First-principles data

AuAsTe [C2/c] / r²SCAN+rVV10 / ρ_calc 8.88 g/cm3 / energy relative to competing phases 3 meV atom⁻¹ / energy of cohesion 3.18 eV/atom